DFT results

With r2SCAN+rVV10, we obtain for a surface O atom (bonded to H and Zr; accepting an H bond from O; 0.3 Å above the adsorbate-free surface's top heavy atom) beside intact adsorbed Ti(NMe2)4 on ZrO2(-111) (monoclinic, hydroxylated, bridging OH at 4.5 nm⁻²) (surface coverage 0.75 nm⁻²) (remark: a bond of the surface opens) an O–H bond length of 0.96 Å, an O–Zr bond length of 2.07 Å and a H···A contact length of the accepted hydrogen bond (D = O) of 1.91 Å.
Calculations on an O atom (bonded to 2 H, and to Ga of the surface) of intact adsorbed H2O on clean (110)-oriented GaAs surface (surface coverage 0.74 nm⁻²) with r2SCAN+rVV10 yield an O–H bond length of 0.98 Å, an O–Ga bond length to the surface of 2.13 Å and a height relative to the topmost heavy atom of the surface before adsorption of 1.1 Å.
Calculations on a surface O atom (bonded to H and 2 Hf; 0.4 Å below the adsorbate-free surface's top heavy atom) beside reacted MeOH (split into CH3O (on Hf) and H (on O)) on pristine surface of amorphous HfO2 (surface coverage 0.84 nm⁻²) with r2SCAN+rVV10 (remark: one small patch, and a learned potential made the glass; other products may be lower) yield an O–H bond length of 0.96 Å, a distance from O to its nearest bonded Hf neighbour of 2.19 Å and a longest O–Hf bond of 2.20 Å.
Calculations on a surface O atom (bonded to H, and to C of the adsorbate; accepting an H bond from O, donating an H bond to O; 1.4 Å above the adsorbate-free surface's top heavy atom) beside reacted butanal (turned into C4H9O2 (with OH from the slab, on Ti)) on anatase TiO2(001) hydroxylated to 4.7 terminal OH groups/nm² (surface coverage 0.78 nm⁻²) with r2SCAN+rVV10 (remark: the real surface's full reconstruction is left out; other products may be lower) yield an O–H bond length of 0.97 Å, an O–C bond length to the adsorbate of 1.41 Å, a H···A contact length of the accepted hydrogen bond (D = O) of 1.68 Å and a H···acceptor distance of the hydrogen bond donated to O of 2.09 Å.
Calculations on a surface O atom (bonded to H and 2 La, and to Zr of the adsorbate; level with the adsorbate-free surface's top heavy atom) beside the adsorbed product of the step O-H* + O-Zr(NEtMe)3* → (O)2Zr(NEtMe)2* + HNEtMe (earlier: Zr(NEtMe)4 binds at O-H and loses NEtMe as HNEtMe) on (0001)-oriented hexagonal La2O3 with a hydroxylated surface carrying 10.0 OH sites per nm² (surface coverage 0.83 nm⁻²) with r2SCAN+rVV10 (remark: one of several forms of this termination; the surface is metastable, as it has a lower form; the product may have lower forms) yield an O–H bond length of 0.96 Å, a distance from O to its nearest bonded La neighbour of 2.53 Å, a longest O–La bond of 2.56 Å and an O–Zr bond length to the adsorbate of 2.26 Å.
With r2SCAN+rVV10, we obtain for a surface O atom (bonded to H and 2 Al, and to W of the adsorbate; donating 2 H bonds to O; 0.1 Å below the adsorbate-free surface's top heavy atom; one of 2 alike) beside the adsorbed product of the step O-WCl4* + H2O → O-WCl3(OH)* + HCl (earlier: WCl5 binds at O-H and loses Cl as HCl) on hydroxylated alpha-phase Al2O3 (0001) with 15.3 × 10¹⁴ bridging OH groups per cm² (surface coverage 0.73 nm⁻²) (remark: the product may have lower forms) an O–H bond length of 0.98 Å, a distance from O to its nearest bonded Al neighbour of 1.88 Å, a longest O–Al bond of 2.00 Å, an O–W bond length to the adsorbate of 2.26 Å and a shortest H···O distance as hydrogen-bond donor of 1.97 Å.
Calculations on an O atom (bonded to H and C; donating an H bond to O) of intact adsorbed hexafluoroacetylacetone (enol) on amorphous Si2N2O with 1.7 NH2, 3.4 OH and 3.4 NH per nm² (coverage 0.85 per nm²) with r2SCAN+rVV10 (remark: one small patch, and a learned potential made the glass; the surface is metastable, as it has a lower form; at best metastable, as a reacted form is lower) yield an O–H bond length of 0.98 Å, an O–C bond length of 1.38 Å, a H···acceptor distance of the hydrogen bond donated to O of 1.75 Å and a height relative to the topmost heavy atom of the surface before adsorption of -0.2 Å.
Calculations on a surface O atom (bonded to H and Si, and to Al of the adsorbate; donating an H bond to O; 0.1 Å above the adsorbate-free surface's top heavy atom) beside intact adsorbed AlMe2(OiPr) on (0001)-oriented 4H-SiC with a single OH attached to every outermost silicon atom (surface coverage 1.02 nm⁻²) with r2SCAN+rVV10 (remark: an idealized termination) yield an O–H bond length of 1.01 Å, an O–Si bond length of 1.72 Å, an O–Al bond length to the adsorbate of 1.93 Å and a H···acceptor distance of the hydrogen bond donated to O of 1.64 Å.
Calculations on an O atom (bonded to H and C; donating an H bond to O) of intact adsorbed 2,2,6,6-tetramethyl-3,5-heptanedione (enol) on bare Cu(111) (coverage 0.67 per nm²) with r2SCAN+rVV10 yield an O–H bond length of 1.02 Å, an O–C bond length of 1.32 Å, a H···acceptor distance of the hydrogen bond donated to O of 1.55 Å and a height relative to the topmost heavy atom of the surface before adsorption of 2.7 Å.
Calculations on a surface O atom (bonded to H and Ta, and to Al of the adsorbate; 0.7 Å below the adsorbate-free surface's top heavy atom; one of 2 alike) beside the adsorbed product of the step O-H* + O-AlMe(OiPr)* → (O)2Al(OiPr)* + CH4 (earlier: AlMe2(OiPr) monomer binds at O-H and loses Me as CH4) on amorphous Ta2O5 surface at a coverage of 4.7 OH per nm² (surface coverage 0.79 nm⁻²) with r2SCAN+rVV10 (remark: one small patch, and a learned potential made the glass; the surface is metastable, as it has a lower form; the product may have lower forms) yield an O–H bond length of 0.96 Å, an O–Ta bond length of 2.21 Å and an O–Al bond length to the adsorbate of 1.80 Å.